When AgInTe2O8 (C2/m) (+3% biaxial strain in the (001) plane) is calculated with HSE06 (remark: without LO-TO splitting), the ω_max(Γ) is 865 cm-1.

We ran PET-OMAD-S (machine-learned potential) on Y2HfAs3 (P-3m1) (remark: without LO-TO splitting) and found that its ω_max(Γ) is 223 cm-1.

When the Ta-V-Cu-Zn compound TaVCu₆Zn₄ (I4/mmm) (P = 20 GPa) is calculated with HSE06 (remark: doubtful: it relaxed to a cell whose proportions differ from the given one's by over 8%), the volume per atom is 11.8 Å³ per atom.

When K2YCoO4 (Pm) is calculated with LC-ωPBE, the magnetization M is 0.00 μ_B/atom.

When HfTaPt10 (C2/m) is calculated with r²SCAN, the frequency of the lowest Γ-point optical mode (negative values denote imaginary frequencies) is 67.51 cm-1.

When CsRb₃Sr₂Ca₂As₄ (Fmm2) (P = 0.5 GPa) is calculated with r²SCAN, the frequency of the lowest Γ-point optical mode (negative values denote imaginary frequencies) is 31.98 cm-1, the mean clamped-ion dielectric constant is 5.315 and the mean long-wavelength refractive index is 2.305.

When the rhodium zinc antimonide Rh₃Zn₂Sb (P3̄m1) (+2% [112̄0] uniaxial strain) is calculated with PBEsol, the frequency of the lowest Γ-point optical mode (negative values denote imaginary frequencies) is 98.48 cm-1.

We ran MACE-MPA-0+D3(BJ) (machine-learned potential) on Ca₃BSbO₃ (P6₃/mmc) and found that its formation energy per atom is -2.50 eV per atom.

We ran r2SCAN+D3(BJ) on Li₂SiS₃ (Cmc2₁) (P = 6 GPa) and found that its frequency of the lowest Γ-point optical mode (negative values denote imaginary frequencies) is 84.25 cm-1, its mean clamped-ion dielectric constant is 4.373 and its mean long-wavelength refractive index is 2.091.

We ran PET-MAD-S 1.6 (machine-learned potential) on Mg3BeS2Se2 (R3m) and found that its formation energy per atom is -1.35 eV per atom.

When the sodium lithium hafnium oxide Na₂Li₂HfO₄ (C2/m) is calculated with WC, the computed Eg (direct) is 3.402 eV.

We ran HSE06 on the lanthanum copper silicide LaCuSi₃ (Fmm2) and found that its DOS within ~0.4 eV of EF is 0.313 states/eV per atom.

We ran HISS on the Nb-Cr compound Nb₂Cr (I4/mcm) and found that its volume per atom is 16.2 Å³ per atom.

We ran PBEsol on KBiIn2I5Cl (P1) and found that its formation energy per atom is -0.85 eV per atom.

When V6CuAu (Pm-3) is calculated with PBEsol, the maximum spin magnetic moment on a single atom is 0.163 Bohr magnetons, the Poisson's ratio (Hill) is 0.324, the vL (polycrystal) is 5.930 km/s, the isotropic aggregate VS is 3.026 km/s and the θD from elastic constants is 426.4 K.

When the cesium thallium gallium chloride Cs₂TlGaCl₆ (Fm3̄m) is calculated with r²SCAN (remark: without LO-TO splitting), the ω_max(Γ) is 291 cm-1.